Calculated properties

crystal, space group, case, functional, remark, result
A-lanthanum sesquioxide, -, "C dopant on a La site, net spin 3 μB at charge +4 and 2 μB at charge +3, in a metastable form at charge +3", DD-r²SCAN, it has rearranged away from the named sites; the same atoms are lower as another defect; the spin is unsure; such values missed their lab check, "ħω_eff, charge state q = +4, along the +4/+3 configuration coordinate 22 meV; Franck–Condon shift d_FC in charge state +3, from the geometry of charge state +4 1.20 eV; Huang–Rhys factor in charge state +3, starting from the geometry of charge state +4 42; ħω_eff, charge state q = +3, along the +4/+3 configuration coordinate 24 meV; photoluminescence linewidth at 0 K for recombination of a conduction-band electron with the defect in charge state +4 0.47 eV"
o-hafnium(IV) oxide, Pca2₁, "Sr dopant on a Hf site, net spin 1 μB at charge -1 and 0 μB at charge -2", DFT-HSE06, one charge is never the lowest (negative U); such values missed their lab check, "ħω_eff, charge state q = -1, along the -1/-2 configuration coordinate 29 meV; Franck–Condon shift d_FC in charge state -2, from the geometry of charge state -1 1.64 eV; Huang–Rhys factor in charge state -2, starting from the geometry of charge state -1 48; ħω_eff, charge state q = -2, along the -1/-2 configuration coordinate 31 meV; photoluminescence linewidth at 0 K for recombination of a conduction-band electron with the defect in charge state -1 0.63 eV"
tetragonal hafnium(IV) silicate, I4₁/amd, "B dopant on a Si site, net spin 2 μB at charge +1 and 1 μB at charge 0", DFT-HSE06, the same atoms are lower as another defect; such values missed their lab check, "ħω_eff, charge state q = +1, along the +1/0 configuration coordinate 28 meV; Franck–Condon shift d_FC in charge state 0, from the geometry of charge state +1 1.24 eV; Huang–Rhys factor in charge state 0, starting from the geometry of charge state +1 32; ħω_eff, charge state q = 0, along the +1/0 configuration coordinate 33 meV; photoluminescence linewidth at 0 K for recombination of a conduction-band electron with the defect in charge state +1 0.49 eV"
bixbyite In2O3, Ia-3, "Mg on In's site, on the In site with 6 O neighbours at a mean 2.19 Å, net spin 2 μB at charge +1 and 1 μB at charge 0", DD-r²SCAN, the same atoms are lower as another defect; such values missed their lab check, "ħω_eff, charge state q = +1, along the +1/0 configuration coordinate 25 meV; Franck–Condon shift d_FC in charge state 0, from the geometry of charge state +1 1.38 eV; Huang–Rhys factor in charge state 0, starting from the geometry of charge state +1 43; ħω_eff, charge state q = 0, along the +1/0 configuration coordinate 29 meV; photoluminescence linewidth at 0 K for recombination of a conduction-band electron with the defect in charge state +1 0.41 eV"
sapphire (aluminum(III) oxide), -, "Tc dopant on an Al site, net spin 1 μB at charge +3 and 2 μB at charge +2", DFT-r2SCAN, one charge would lose its carrier to a band; such values missed their lab check, "ħω_eff, charge state q = +3, along the +3/+2 configuration coordinate 65 meV; Franck–Condon shift d_FC in charge state +2, from the geometry of charge state +3 0.94 eV; Huang–Rhys factor in charge state +2, starting from the geometry of charge state +3 12; ħω_eff, charge state q = +2, along the +3/+2 configuration coordinate 68 meV; photoluminescence linewidth at 0 K for recombination of a conduction-band electron with the defect in charge state +3 0.67 eV"
cubic yttrium sesquioxide, -, "Ca dopant on an Y site, on the Y site with 6 O neighbours at a mean 2.28 Å, net spin 2 μB at charge +1 and 1 μB at charge 0", DFT-HSE06, the same atoms are lower as another defect; such values missed their lab check, "ħω_eff, charge state q = +1, along the +1/0 configuration coordinate 29 meV; Franck–Condon shift d_FC in charge state 0, from the geometry of charge state +1 1.19 eV; Huang–Rhys factor in charge state 0, starting from the geometry of charge state +1 29; ħω_eff, charge state q = 0, along the +1/0 configuration coordinate 35 meV"
tetragonal zirconium(IV) silicate, I4₁/amd, "Zr-site vacancy, net spin 1 μB at charge -1 and 0 μB at charge -2", DFT-r2SCAN, one charge is never the lowest (negative U); such values missed their lab check, "ħω_eff, charge state q = -1, along the -1/-2 configuration coordinate 33 meV; Franck–Condon shift d_FC in charge state -2, from the geometry of charge state -1 1.12 eV; Huang–Rhys factor in charge state -2, starting from the geometry of charge state -1 20; ħω_eff, charge state q = -2, along the -1/-2 configuration coordinate 49 meV; photoluminescence linewidth at 0 K for recombination of a conduction-band electron with the defect in charge state -1 0.64 eV"
hafnium zirconate, Pc, "interstitial N atom, net spin 1 μB at charge +4 and 0 μB at charge +3, in a metastable form at charge +3", DFT-r2SCAN, one charge is never the lowest (negative U); one charge would lose its carrier to a band; such values missed their lab check, "ħω_eff, charge state q = +4, along the +4/+3 configuration coordinate 33 meV; Franck–Condon shift d_FC in charge state +3, from the geometry of charge state +4 1.81 eV; Huang–Rhys factor in charge state +3, starting from the geometry of charge state +4 41; ħω_eff, charge state q = +3, along the +4/+3 configuration coordinate 40 meV; photoluminescence linewidth at 0 K for recombination of a conduction-band electron with the defect in charge state +4 0.65 eV"